DFT results

We ran r²SCAN+rVV10 on trigonal Cr<sub>3</sub>Se<sub>4</sub> [P-3m1, #164] and found that its nearest neighbours (Cr–Se) is 2.47 Å.